DFT results

Al₃Ga₂In₃P₈ (Cm) ((001)-plane biaxial strain: +0.75%) was studied in PBE0@PBE, where its computed band-gap energy equals 2.77 eV. Within PBE0@PBE, a sheet of Bi5SbSeTe8 is found to have a computed band-gap energy of 1.76 eV. Within r²SCAN+D3(BJ), InGaSe2 (R3m) (+4.5% uniaxial strain along [1-100], other dimensions held) is found to have a computed band-gap energy of 0.53 eV. O₄TaY (I4̄m2) was studied in GW (G₀W₀@PBEsol), where its computed band-gap energy equals 4.07 eV. When O4TaY (phase not stated) is measured, the optical gap is 5.0 eV (luminescence excitation spectrum). HfW4NbC6 (P3m1) was studied in WC, where its computed band-gap energy equals 0.00 eV. 2H-SZn (ε = -3.6% along [112̄0], all other strain components zero) was studied in HSE06@PBE, where its computed band-gap energy equals 3.48 eV. In experiments on unstrained SZn (2H, P63mc), the band gap is 3.91 eV (2 K, gap at Gamma). cuprite-type Ag₂O was studied in PBE (remark: doubtful: so small a gap may close between the k-points), where its computed band-gap energy equals 0.03 eV. Experiment gives it a band gap of 1.2 eV. N₄Ti₇Zr (Cm) ((001)-plane biaxial strain: -1%) was studied in PBEsol, where its computed band-gap energy equals 0.00 eV.